First-principles data

rev-vdW-DF2//r2SCAN+rVV10 gives the reaction O-InMe2* + O3 → O-InMe(OOOMe)* (oxidant's insertion; following O-H* + InMe3 → O-InMe2* + CH4; the grafted In is bonded to one O and one OH of the surface) on α-cristobalite SiO2(101) with 4.9 single silanols per nm² (1.63 nm² cell) (remark: not checked against measurements) a reaction energy from separated reactants to product of -2.39 eV and an energy of reaction from isolated reactants to product, at the best site identified of -2.68 eV.
HSE06-D3(BJ)//r2SCAN+rVV10 gives the reaction As (adatom) + Si (top layer) → As (top layer) + Si (adatom) (an adatom's exchange into the top layer) on bare Si$_{0.5}$Ge$_{0.5}$(001)-2×1 surface, epitaxially strained to silicon (−2.0%) (surface cell area 2.36 nm²) (remark: not checked against measurements; one random arrangement of the alloy) an energy of the products relative to the reactants of 0.31 eV and a ΔE$_{rxn}$, product at the best site found of -0.03 eV.
optB88-vdW//rev-vdW-DF2 gives the reaction Ni(iPr-dad)2* → Ni(iPr-dad)* + iPr-dad* on Ni/Si-terminated NiSi(111) (iPr-dad: 1,4-diisopropyl-1,4-diazabutadiene) (remark: this method puts whole depositions too far uphill; the surface itself rearranges) a surface reaction energy ΔE, each adsorbate in its own cell of -3.98 eV.
optB88-vdW//rev-vdW-DF2 gives the reaction Ir(C2H4)* → Ir* + C2H4* on Si-terminated IrSi(011) (axes b < a < c) (remark: this method puts whole depositions too far uphill) a surface reaction energy ΔE, each adsorbate in its own cell of 0.62 eV.
RPBE//rev-vdW-DF2 gives the surface dissociation step CNH$_{2}$* + * → CNH* + H* on Si/Ti-terminated Ti$_{5}$Si$_{3}$(0001) (remark: not checked against measurements; its magnetic state may differ from rev-vdW-DF2's; the program warned about an electronic state) a surface reaction energy ΔE, each adsorbate in its own cell of -1.21 eV.
rev-vdW-DF2 predicts that the decomposition of adsorbed Al(N(CH$_{3}$)$_{2}$)Br$_{2}$ to adsorbed AlBr$_{2}$ and N(CH$_{3}$)$_{2}$ on aluminum-terminated Al$_{3}$Ta(110) (remark: this method puts whole depositions too far uphill) has a surface reaction energy ΔE, each adsorbate in its own cell of 0.59 eV.
r2SCAN+rVV10 gives the reaction O-H* + Hf(NMe2)4 → O-Hf(NMe2)3* + HNMe2 (Hf(NMe2)4 = tetrakis(dimethylamido)hafnium) at a full inhibitor layer of butanethiol (bound by BuSH + OH* → C4H9S* + H2O; 3.3 per nm²) on a-HfO$_{2}$ (6.7 OH/nm²) (1.19 nm² surface unit cell) (remark: not checked against measurements; one patch of a glass that a learned potential made) a reaction energy to the adsorbed products, relative to the separated reactants of -0.82 eV and an energy of the separated products relative to the separated reactants of -1.07 eV.
RPBE//rev-vdW-DF2 gives the reaction TaH2Cp2* → TaH2(Cp)* + (Cp)* on Si-terminated TaSi2(10-12) (remark: this method puts whole depositions too far uphill; the surface itself rearranges) a surface reaction energy ΔE, each adsorbate in its own cell of -0.54 eV.
optB88-vdW//rev-vdW-DF2 predicts that the reaction cyclo[C(CH2CH3)(O)CHCHCHCHCH]* → PhEt* + O* on Mo(110) (PhEt: ethylbenzene) (remark: not checked against measurements) has a surface reaction energy ΔE, each adsorbate in its own cell of -1.85 eV.
RPBE//rev-vdW-DF2 predicts that the reaction Ru(CH2CHCH2)2(cod)* + O* → Ru(cyclo[CCH2CH2CHCHCH2CH2CH])(CH2CHCH2)2* + OH* on Ru(0001) (cod: 1,5-cyclooctadiene) (remark: this method puts whole depositions too far uphill) has a surface reaction energy ΔE, each adsorbate in its own cell of -0.22 eV.
r2SCAN+rVV10 gives the reaction SiH2Cl* + H* → SiH2* + HCl(g) (elimination from an adsorbed fragment; the group's Cl leaves with the other site's H) at an atom of a step's edge and the lower terrace's nearest (C-SiH2Cl and Si-H) on 4H-SiC(0001) with bilayer-height steps and H termination away from the reaction site (surface cell area 2.62 nm²) (remark: not checked against measurements; the reference surface relaxed to a lower form) an energy change of reaction, final state = separated products of 1.60 eV, a reaction energy to the adsorbed products, before desorption of 1.45 eV and an energy needed to release the adsorbed product into the gas phase of 0.16 eV.
rev-vdW-DF2 on r2SCAN+rVV10 geometries predicts that the reaction Si-C + CH3OH → Si-OCH3 + H-C of one molecule with one Si-C bond in amorphous SiCN:H with a hydrogen content of 39 at.% (simulation cell Si$_{36}$N$_{22}$C$_{28}$H$_{54}$) (attack at the Si of one SiN1C3 unit, 1.9 Å bond taken as typical, leaving C attached to 1 H and 3 Si at 104°, 110° and 121° to this bond) (remark: the same calculation in r2SCAN+rVV10 missed its lab check on reaction energies; the glass is a bond-switching model) has an E(product) − E(empty glass) − E(free molecule) of 1.65 eV.
r2SCAN+rVV10//rev-vdW-DF2 predicts that the reaction Al(C$_{2}$H$_{5}$)$_{3}$* + IrCl(CO)$_{3}$* → Al(C$_{2}$H$_{5}$)$_{3}$Cl* + Ir(CO)$_{3}$* on the Al/Ir-terminated IrAl(110) surface (remark: this method puts whole depositions too far uphill; a bond is so stretched that an adsorbate may be little more than its pieces) has a surface reaction energy ΔE, each adsorbate in its own cell of -0.45 eV.
rev-vdW-DF2 gives the reaction Ti(CH3CH(CH3)O)4* → Ti(CH3CH(CH3)O)3(CH3C(CH3)O)* + H* on N/Ti-terminated TiN(100) (remark: this method puts whole depositions too far uphill) a surface reaction energy ΔE, each adsorbate in its own cell of 1.35 eV.
r2SCAN+rVV10 predicts that the reaction N-H* + Hf(NEtMe)4 → N-Hf(NEtMe)3* + HNEtMe (Hf(NEtMe)4 = tetrakis(ethylmethylamido)hafnium) at a full inhibitor layer of acetylacetone (enol) (bound by Hacac + NH2* → C5H7O2* + NH3; 3.4 per nm²), less one molecule per cell, on amorphous Si$_{3}$N$_{4}$ with surface densities of 4.3 NH$_{2}$ and 4.3 NH per nm² (1.16 nm² surface unit cell) (remark: not checked against measurements; its edge-sharing tetrahedra may be unusually reactive; one patch of a glass that a learned potential made; the slab has a lower form) has a reaction energy to the adsorbed products, relative to the separated reactants of 1.43 eV and an energy of the separated products relative to the separated reactants of 1.13 eV.
optB88-vdW//r2SCAN+rVV10 predicts that the reaction Hf(NMe2)4 → Hf(NMe2)3* + NMe2* (Hf(NMe2)4 = tetrakis(dimethylamido)hafnium) at a full inhibitor layer of 3-hexyne (bound by hexyne → C6H9* + ½ H2; 2.7 per nm²) on Cu(111) (clean surface) (1.48 nm² surface unit cell) (remark: not checked against measurements) has a reaction energy to the adsorbed products, relative to the separated reactants of 0.90 eV.
rev-vdW-DF2 on r2SCAN+rVV10 geometries predicts that the reaction Si-O + HF → Si-F + H-O of one molecule with one Si-O bond in Si$_{22}$C$_{22}$O$_{33}$H$_{66}$ supercell representing low-k OSG (SiCOH) with one terminal methyl per Si (single site chosen for a low-energy transition state: bond length 1.64 Å, Si under attack with 2 O and 2 C neighbors, departing O with 2 Si neighbors and a bond angle of 137°) (remark: the same calculation in r2SCAN+rVV10 missed its lab check on reaction energies; the glass is a bond-switching model) has an E(product) − E(empty glass) − E(free molecule) of -0.20 eV.
rev-vdW-DF2 predicts that the dissociation of adsorbed CHOH into adsorbed HCO and H on Pt(111) (remark: not checked against measurements) has a surface reaction energy ΔE, each adsorbate in its own cell of -0.07 eV.
rev-vdW-DF2 gives WOI_ads → WO_ads + I_ads on silicon-terminated tetragonal WSi$_{2}$(112) (remark: this method puts whole depositions too far uphill) a surface reaction energy ΔE, each adsorbate in its own cell of 0.16 eV.
r2SCAN+rVV10//rev-vdW-DF2 gives the reaction NbBr5* + SiH3* → NbBr4* + SiH3Br* on Si-terminated NbSi2(10-12) (remark: this method puts whole depositions too far uphill) a surface reaction energy ΔE, each adsorbate in its own cell of -0.23 eV.
r2SCAN on r2SCAN+rVV10 geometries predicts that the reaction Ta-O + H2O → Ta-OH + H-O of one molecule with one Ta-O bond in amorphous Ta2O5 (at one 2.07 Å bond picked as typical, with the attacked Ta bonded to 6 O, and the leaving O to 3 Ta at angles of 106° and 106° to the bond) (remark: the same calculation in r2SCAN+rVV10 missed its lab check on reaction energies; a learned potential made the glass; other bonds change too; the search is unsure in glasses with a metal; the attacked bond doesn't fully break) has an E(product) − E(empty glass) − E(free molecule) of 0.67 eV.
PBE0-D3(BJ) on r2SCAN+rVV10 geometries predicts that the reaction Si-O + NH3 → Si-NH2 + H-O of one molecule with one Si-O bond in amorphous Si$_{4}$O$_{5}$N$_{2}$ network (average of 3 typical bonds) (remark: the same calculation in r2SCAN+rVV10 missed its lab check on reaction energies; a learned potential made the glass; at some sites the attacked bond doesn't fully break) has an E(product) − E(empty glass) − E(free molecule) of 1.49 eV.
RPBE//r2SCAN+rVV10 gives the etch step *NbBr + *Br → NbBr2(g) (the Nb is an adatom, and takes Br from the terrace) on Nb(110) with 3.3 Br per nm² on its terrace (1.23 nm² cell) (remark: not checked against measurements) a reaction energy to the adsorbed products, before desorption of -0.12 eV.
RPBE//rev-vdW-DF2 gives the elementary step SiBrCl$_{3}$* + * → SiBrCl$_{2}$* + Cl* on Mo$_{5}$Si$_{3}$(110) with Si termination (remark: not checked against measurements) a surface reaction energy ΔE, each adsorbate in its own cell of -0.92 eV.
r2SCAN+rVV10//rev-vdW-DF2 predicts that the dissociation of adsorbed CH$_{3}$C into adsorbed CH$_{2}$C and H on Rh(111) (remark: not checked against measurements; the slab's lower magnetic state isn't used) has a surface reaction energy ΔE, each adsorbate in its own cell of 0.14 eV.
optB88-vdW//r2SCAN+rVV10 gives the reaction BuCCH → C6H9* + H* (by C-H scission; BuCCH = 1-hexyne) on W(110) (clean surface) (1.13 nm² surface unit cell) (remark: not checked against measurements) a reaction energy to the adsorbed products, relative to the separated reactants of -4.40 eV.
rev-vdW-DF2 predicts that the surface reaction Zn(C$_{2}$H$_{5}$)(hfac)(ads) → Zn(C$_{2}$H$_{5}$)(ads) + hfac(ads) on Ir(111) (hfac: hexafluoroacetylacetonate) (remark: this method puts whole depositions too far uphill) has a surface reaction energy ΔE, each adsorbate in its own cell of 0.24 eV.
rev-vdW-DF2 predicts that the reaction CH3C* → CH2C* + H* on Si-terminated Mo3Si(110) (remark: not checked against measurements) has a surface reaction energy ΔE, each adsorbate in its own cell of 0.27 eV.
optB88-vdW//rev-vdW-DF2 predicts that the reaction Mo(N(CH3)2)4(NH2)* → Mo(N(CH3)2)4(NH)* + H* on Mo/N-terminated β-Mo2N(001) (remark: this method puts whole depositions too far uphill) has a surface reaction energy ΔE, each adsorbate in its own cell of -0.41 eV.
optB88-vdW//rev-vdW-DF2 gives the reaction TiF$_{4}$* + SiCl$_{3}$* → TiF$_{3}$* + SiCl$_{3}$F* on the Si-terminated C54-TiSi$_{2}$(111) surface (remark: this method puts whole depositions too far uphill) a surface reaction energy ΔE, each adsorbate in its own cell of 0.14 eV.
r2SCAN+rVV10 predicts that the reaction Cl* + H* → HCl(g) (recombinative desorption) at neighbouring atoms of two dimers in one row (Si-Cl and Si-H) on otherwise H-covered Si(001)-2×1 under +1.5% in-plane strain (surface cell area 2.44 nm²) (remark: not checked against measurements) has an energy change of reaction, final state = separated products of 3.13 eV, a reaction energy to the adsorbed products, before desorption of 2.93 eV and an energy needed to release the adsorbed product into the gas phase of 0.20 eV.
RPBE//rev-vdW-DF2 gives the reaction AlH(CH3)F* → AlHF* + CH3* on Al/Rh-terminated RhAl(110) (remark: this method puts whole depositions too far uphill; a bond is so stretched that an adsorbate may be little more than its pieces) a surface reaction energy ΔE, each adsorbate in its own cell of 0.49 eV.